1. Ir(111)/w-Al0.67Sc0.33N(0001)/Ir(111) capacitor in short circuit, 8 cation planes thick, ordered alloy with zigzag chains of the rarer cation, fcc Ir strained to fit the film, abrupt single-domain model, polarized from bottom to top, with one N vacancy in the outermost layer at the bottom interface, one per 55 Å², neutral cell: PBEsol with a finer k-mesh on r2SCAN+rVV10 geometries (remark: not checked against measurements) E_f(vacancy) (vs. N2 at 0 K, uncorrected) 1.56 eV
2. a shorted capacitor of wurtzite Al0.67Sc0.33N (0001) between Pt(111) electrodes, 8 cation planes thick, ordered alloy with zigzag chains of the rarer cation, fcc Pt strained to fit the film, abrupt single-domain model, polarized from bottom to top, with one N vacancy in the layer of cation plane 6 from the bottom, one per 55 Å², neutral cell: spin-polarized r2SCAN+rVV10 on geometries relaxed without spin (remark: not checked against measurements) E_f(vacancy) (vs. N2 at 0 K, uncorrected) 3.97 eV
3. wurtzite-type Al0.67Sc0.33N(0001) capacitor with Si-terminated CoSi2(111) electrodes at zero bias, 8 cation planes thick, ordered alloy with zigzag chains of the rarer cation, fluorite-type CoSi2 strained to fit the film, abrupt single-domain model, polarized from bottom to top, with one N vacancy in the outermost layer at the top interface, one per 83 Å², neutral cell: r2SCAN+rVV10 (remark: not checked against measurements; an electrode reconstructed) E_f(vacancy) (vs. N2 at 0 K, uncorrected) 3.79 eV, ΔNe (Bader, defect to bottom electrode's own atoms) 0.00, defect-induced Bader electron gain of the top electrode's own atoms 0.91
4. Pca2_1 Hf0.5Zr0.5O2(111) ferroelectric capacitor with Rh(111) electrodes under short-circuit boundary conditions, 6 cation planes thick, ordered alloy, fcc Rh strained to fit the film, abrupt single-domain model, polarization counted from cubic fluorite, polarized from bottom to top, with one O vacancy just above cation plane 4 from the bottom (by its place in the cubic fluorite), on a site that is fourfold in the bulk, one per 45 Å², neutral cell: PBEsol with a finer k-mesh on r2SCAN+rVV10 geometries (remark: not checked against measurements) E_f(vacancy) (vs. O2 at 0 K, uncorrected) 5.93 eV
5. shorted FeCAP made of (111)-oriented Pca21 HfO2 and Ru(0001) electrodes, 6 cation planes thick, hcp Ru strained to fit the film, abrupt single-domain model, polarization counted from cubic fluorite, polarized from bottom to top, with one O vacancy just under cation plane 2 from the bottom (by its place in the cubic fluorite), on a site that is threefold in the bulk, one per 45 Å², neutral cell: PBEsol with a finer k-mesh on r2SCAN+rVV10 geometries (remark: not checked against measurements; includes a local reversal of the film's polarization; the defect may be spread over several sites; includes a slide or shear of the stack) E_f(vacancy) (vs. O2 at 0 K, uncorrected) 4.85 eV